hybrid DFT (HSE06) run on ZnPd2Ta (space group P4/mmm, #123), (110) slab, 8.0 Å thin film finished: theoretical electronic band gap = 0.0 eV
r²SCAN0 run on CoAsP (space group P21/c, #14) finished: optical absorption threshold at 10 per micron = 1.952 eV, reflectance at 589 nm = 48.37 %, refractive index at 589 nm = 5.412, imaginary refractive index (589 nm) = 0.904, refractive index at 193 nm = 1.986, imaginary refractive index (193 nm) = 2.938
MACE-MPA-0+D3(BJ) (machine-learned potential) run on Mo4S4Se3Te (space group P1), As substituting for S (site 1 of 4), 1 in 8 finished: substitution energy E_sub = 1.4 eV
hybrid DFT (HSE06) run on AlIrMo (space group Imma, #74) (remark: doubtful: it includes the strain energy of another functional's geometry) finished: E_f = -0.4 eV/atom
DFT (PBEsol) run on SrCa5Zn4 (space group P4/mmm) (remark: without LO-TO splitting) finished: highest-frequency Γ mode without LO–TO splitting = 180 cm⁻¹
r²SCAN+SOC run on Au4Cu4Ge (space group I4/mmm), (001) surface, 3.8 Å film finished: work function = 4.8 eV
DFT (r2SCAN) run on ZrPo (space group P63/mmc, #194), (10-10) slab, 6.5 Å thin film finished: work function = 3.6 eV
DFT (r2SCAN) run on AgCl (space group R3m, #160), (11-20) slab, 8.4 Å thin film finished: VBM depth below vacuum = 6.8 eV; vs expt.: AgCl (Fm-3m): ionisation energy = 6 eV (photoemission threshold)
rSCAN run on MoO3 (space group Pnna), neutral Li interstitial, 32-atom cell, Mo-rich (remark: doubtful: it includes the strain energy of another functional's geometry) finished: E_form = -2.5 eV
hybrid DFT (HSE06) run on MoWGe2Si2 (space group P4/mmm, #123), (110) slab, 6.9 Å thin film finished: density of states within about 0.2 eV of the Fermi energy = 0.593 states/eV per atom
HSEsol+SOC run on PtCsF6 (space group R-3m, #166) finished: theoretical electronic band gap = 0.0 eV
DFT (PBEsol) run on La2CaTe3 (space group P-3m1, #164) finished: min. optical phonon freq. at Γ (imag. as negative) = 73.54 cm⁻¹
DFT (PBEsol) run on Ca2BaAs2O8 (space group R-3, #148), neutral V_As center, 26-site supercell finished: cell spin magnetic moment = 1 Bohr magnetons
r²SCAN+rVV10 run on Sn2PtLa2 (space group C2/m, #12), (010) slab, 7.0 Å thin film (remark: doubtful: it includes the strain energy of another functional's geometry) finished: surface formation energy = 1.3 J/m^2
PET-OMAD-S (machine-learned potential) run on AuMoTi2 (space group Fm-3m, #225) finished: min. optical phonon freq. at Γ (imag. as negative) = 155.3 cm⁻¹
SOGGA run on TaAs (space group P63/mmc, #194), (10-10) slab, 11.6 Å thin film finished: work function = 4.4 eV